r2SCAN+rVV10 run on Ni2SnTe2 (P63/mmc) finished: mean atomic volume = 20.7 Å^3/atom